Simulation summary

Q: What does DFT (r2SCAN) give for the (010) surface plane of Ba$_3$Cu$_2$O$_5$ (Immm) (6.1 Å thick layer)?
A: The average nearest-neighbor distance ⟨d$_{NN}$⟩ is 2.134 angstrom, the extent of the slab's atomic coordinates along the surface normal is 4.310 angstrom and the shortest interatomic distance d$_{min}$ is 1.866 angstrom.

Q: What does DFT (r2SCAN) give for the (11-20) surface plane of Rb$_2$RhF$_6$ (P-3m1) (5.9 Å thick layer)?
A: The average nearest-neighbor distance ⟨d$_{NN}$⟩ is 2.100 angstrom, the extent of the slab's atomic coordinates along the surface normal is 5.185 angstrom and the shortest interatomic distance d$_{min}$ is 1.869 angstrom.

Q: What does DFT (r2SCAN) give for the (110) surface of Pt5Cu (C2/m) (8.0 Å film)?
A: The average nearest-neighbor distance ⟨d$_{NN}$⟩ is 2.631 angstrom, the extent of the slab's atomic coordinates along the surface normal is 6.861 angstrom and the shortest interatomic distance d$_{min}$ is 2.601 angstrom.

Task: estimate the DFT (r2SCAN) result for the (11-20) surface of O3-NaCoO2 (R-3m) (4.3 Å film) (remark: doubtful: the run may have ended in a false, metastable or unconverged electronic or spin state).
Answer: average nearest-neighbor distance ⟨d$_{NN}$⟩ 1.951 angstrom, extent of the slab's atomic coordinates along the surface normal 3.503 angstrom and shortest interatomic distance d$_{min}$ 1.774 angstrom

Task: estimate the DFT (r2SCAN) result for the (11-20) surface of Pb4SnSeTe4 (R-3m) (4.5 Å film).
Answer: average nearest-neighbor distance ⟨d$_{NN}$⟩ 2.948 angstrom, extent of the slab's atomic coordinates along the surface normal 2.247 angstrom and shortest interatomic distance d$_{min}$ 2.838 angstrom

Task: estimate the hybrid DFT (HSE06) result for the (11-20) surface plane of Pb$_3$CdS$_2$Se$_2$ (R-3m) (4.2 Å thick layer).
Answer: average nearest-neighbor distance ⟨d$_{NN}$⟩ 2.685 angstrom, extent of the slab's atomic coordinates along the surface normal 2.089 angstrom and shortest interatomic distance d$_{min}$ 2.596 angstrom

Task: estimate the DFT (PBEsol) result for the (100) surface plane of YPdBi$_2$ (P4/nmm) (4.6 Å thick layer).
Answer: average nearest-neighbor distance ⟨d$_{NN}$⟩ 2.825 angstrom, extent of the slab's atomic coordinates along the surface normal 3.816 angstrom and shortest interatomic distance d$_{min}$ 2.726 angstrom

Task: estimate the DFT (r2SCAN) result for the (100) surface plane of IrRh$_3$ (I4/mmm) (5.7 Å thick layer).
Answer: average nearest-neighbor distance ⟨d$_{NN}$⟩ 2.620 angstrom, extent of the slab's atomic coordinates along the surface normal 3.676 angstrom and shortest interatomic distance d$_{min}$ 2.614 angstrom